{"compound": "KSi2N3", "space_group": "P21/c", "method": "HSE", "computed least direct gap [eV]": 4.51}
{"compound": "BiPdO2Br", "space_group": "I4mm", "method": "r²SCANh", "volume [Å³/atom]": 18.6}
{"compound": "Na2Cr2O7", "space_group": "C2", "observed": "Na2Cr2O7 (P-1): density 2.52 g/cm³ (286 K), cohesive energy 4730.6 kJ/mol, or 4.4572 eV per atom (enthalpy of atomisation at 298 K)", "method": "GGA-PBE", "density [g/cm³]": 1.54, "energy above competing phases [meV/atom]": 31, "cohesive energy [eV/atom]": 4.80}
{"compound": "Rb2FeF6", "space_group": "I4/mmm", "method": "r²SCAN", "formation energy [eV/atom]": -2.72}
{"compound": "Lu3GeO5N", "space_group": "Cmc21", "method": "GGA-PBE", "volume [Å³/atom]": 13.0}
{"compound": "KLaTe2", "space_group": "R-3m", "method": "r²SCAN+rVV10", "density [g/cm³]": 4.69, "energy above competing phases [meV/atom]": -90, "cohesive energy [eV/atom]": 4.28}
{"compound": "CrV2O4", "space_group": "I41/amd", "method": "r²SCAN+U", "formation energy [eV/atom]": -2.27}
{"compound": "Cs2Te", "space_group": "P63/mmc", "observed": "Cs2Te (Pnma): density 4.3 g/cm³ (pycnometric)", "method": "r²SCAN", "density [g/cm³]": 4.45, "energy above competing phases [meV/atom]": 19, "cohesive energy [eV/atom]": 2.43}